DFT results

r2SCAN+rVV10 gives Cs2NaInCl6 (cesium sodium indium chloride) in #225 a volumetric mass density of 3.57 g/cm^3, an E_hull (compound itself excluded from the hull) of -21 meV/atom and a cohesion energy of 3.37 eV per atom.
hybrid DFT (HSE06) gives Cu3NbPdTe4 in #215 a calculated energy gap of 1.39 eV.